Y2CuZnAs2O2 (space group P-4m2), +1.6% biaxial strain in the (110) plane; MACE-MPA-0 (machine-learned potential); strain energy per atom: 3.993 meV atom⁻¹; mean biaxial stress (tension positive): 2.350 GPa
AgCuCdSiSe4 (space group I-4), +1.2% [110] uniaxial strain; r2SCAN; strain energy per atom: 0.628 meV atom⁻¹; axial stress under uniaxial loading (tensile positive): 0.695 GPa
strontium telluride (SrTe) (space group P6_3/mmc), -1.2% [11-20] uniaxial strain; PET-MAD-S 1.6 (machine-learned potential); strain energy per atom: 0.752 meV atom⁻¹; axial stress under uniaxial loading (tensile positive): -0.524 GPa
LuAgSSe (space group R-3m), (11-20) biaxial strain, ε = +3%; r²SCAN+D3(BJ); strain energy per atom: 7.504 meV atom⁻¹; mean biaxial stress (tension positive): 1.782 GPa
Ga2AlN2P (space group Imm2), (001) biaxial strain, ε = +1.6%; r2SCAN; strain energy per atom: 4.416 meV atom⁻¹; mean biaxial stress (tension positive): 3.211 GPa
AgSn2 (space group Fm-3m), (111) biaxial strain, ε = -0.8%; MS-B86bl; strain energy per atom: 1.121 meV atom⁻¹; mean biaxial stress (tension positive): 0.215 GPa
hcp Al (space group P63/mmc), +2.4% shear strain between [1-100] and [0001]; PET-OMAD-S (machine-learned potential); strain energy per atom: 0.381 meV atom⁻¹; shearing stress (τ): 0.268 GPa
Ca3S2Se (space group P-3m1), -1.2% biaxial strain in the (10-10) plane; PET-MAD-S 1.6 (machine-learned potential); strain energy per atom: 2.502 meV atom⁻¹; mean biaxial stress (tension positive): -1.418 GPa
Cd2STe (space group P-4m2), +2.4% [100] uniaxial strain; r2SCAN; strain energy per atom: 2.163 meV atom⁻¹; axial stress under uniaxial loading (tensile positive): 1.037 GPa
TaNb3As2P2 (space group Cm), (001) biaxial strain, ε = -1.2%; r2SCAN; strain energy per atom: 4.511 meV atom⁻¹; mean biaxial stress (tension positive): -3.696 GPa
wolframite-type GaTaO4 (space group P2/c), +0.5% uniaxial strain along [100]; r2SCAN; strain energy per atom: 0.173 meV atom⁻¹; axial stress under uniaxial loading (tensile positive): 1.048 GPa
SnPS3 (space group R-3), -3% uniaxial strain along [11-20], other dimensions held; r²SCAN+rVV10; strain energy per atom: 3.907 meV atom⁻¹; axial stress under uniaxial loading (tensile positive): -1.807 GPa
CsKIn2Pb2 (space group P4mm), +2.25% shear strain between [100] and [001]; SOGGA; strain energy per atom: 0.322 meV atom⁻¹; shearing stress (τ): 0.123 GPa
CaMgPH (space group R-3m), (11-20) biaxial strain, ε = +1%; r2SCAN; strain energy per atom: 1.242 meV atom⁻¹; mean biaxial stress (tension positive): 1.058 GPa
GaAl2As2Sb (space group Imm2), (010) biaxial strain, ε = +1.2%; PBEsol; strain energy per atom: 2.876 meV atom⁻¹; mean biaxial stress (tension positive): 1.578 GPa
HgCd4SeTe4 (space group R3m), +1.5% equibiaxial strain in (0001), other strain components zero; Stillinger-Weber (force field); strain energy per atom: 4.759 meV atom⁻¹; mean biaxial stress (tension positive): 1.511 GPa
YCuSnSe2S (space group Cc), -1.2% biaxial strain in the (100) plane; r2SCAN; strain energy per atom: 2.004 meV atom⁻¹; mean biaxial stress (tension positive): -1.140 GPa
Ba2In2O5 (space group Ima2), +1% biaxial strain in the (001) plane; MS-B86bl; strain energy per atom: 1.535 meV atom⁻¹; mean biaxial stress (tension positive): 1.671 GPa
barium trisulfide (BaS3) (space group P-42_1m), (001) biaxial strain, ε = +0.5%; r2SCAN; strain energy per atom: 0.243 meV atom⁻¹; mean biaxial stress (tension positive): 0.413 GPa
YTeBr (space group Pmmn), +2% biaxial strain in the (001) plane, other dimensions held; r²SCAN+rVV10; strain energy per atom: 7.592 meV atom⁻¹; mean biaxial stress (tension positive): 1.692 GPa
V2S5 (space group P21/m), +1% biaxial strain in the (001) plane, other dimensions held; r²SCAN+D3(BJ); strain energy per atom: 1.634 meV atom⁻¹; mean biaxial stress (tension positive): 1.255 GPa
NiSi2P3 (space group Imm2), +3% [100] uniaxial strain; LDA (remark: doubtful); strain energy per atom: 6.683 meV atom⁻¹
SnBi2Se2Te2 (space group R3m), -1.6% biaxial strain in the (0001) plane; r²SCAN+rVV10; strain energy per atom: 3.706 meV atom⁻¹; mean biaxial stress (tension positive): -1.194 GPa
chalcopyrite magnesium silicon phosphide (space group I-42d), +1.5% shear deformation between [100] and [001]; r2SCAN; strain energy per atom: 0.827 meV atom⁻¹; shearing stress (τ): 0.848 GPa